Simulation summary

| formula | space group | method | remark | result |
|---|---|---|---|---|
| Ti₂CuAs₄ (titanium copper arsenide) | No. 115 | LAK | doubtful: it includes the strain energy of another functional's geometry | formation enthalpy -0.38 eV atom⁻¹ |
| Li₂H₆S₃O | No. 8 | rVV10 | doubtful: the cell and its end members may not have kept one structure | alloy formation enthalpy from the C2/m parent compounds LiH₃O₂ and LiH₃S₂ 52.85 meV per atom |